With AM05, we obtain for TiPb2S4Se2 [P-3m1] (on the lattice of TiSn2S4Se2) a density of states within about 0.2 eV of the Fermi energy of 0.443 states/eV per atom.
With PBEsol, we obtain for strontium manganite (SrMnO3) [Pm-3m, cubic] (remark: not the ground state; doubtful) a density of states within about 0.2 eV of the Fermi energy of 0.282 states/eV per atom and a spin polarisation near the Fermi level of 97.44 %.
With revPBE, we obtain for IrPtSi2 [P21/m, monoclinic] a density of states within about 0.2 eV of the Fermi energy of 0.135 states/eV per atom.
With AM05, we obtain for Mg2TiMnO6 [P4/mmm, tetragonal] (remark: not the ground state; doubtful) a density of states within about 0.2 eV of the Fermi energy of 0.081 states/eV per atom and a spin polarisation near the Fermi level of 79.71 %.
Calculations on TiZrC2 [P4/mmm] with r²SCAN yield a density of states within about 0.2 eV of the Fermi energy of 0.134 states/eV per atom.
With PBEsol, we obtain for CoPdNi2Ge4 [Pm, monoclinic] a density of states within about 0.2 eV of the Fermi energy of 0.327 states/eV per atom.
Calculations on NbNBr [Pmn21] with LDA yield a density of states within about 0.2 eV of the Fermi energy of 0.459 states/eV per atom.
With PBE, we obtain for NbReGe2Si2 [Cm, monoclinic] (+1% biaxial strain in (001), no Poisson relaxation) a density of states within about 0.2 eV of the Fermi energy of 0.249 states/eV per atom.